Task: estimate the DFT-r2SCAN result for the (130) surface of Ca2GaAlO5 (Pnma).
Answer: surface energy per unit area 1.43 J m-2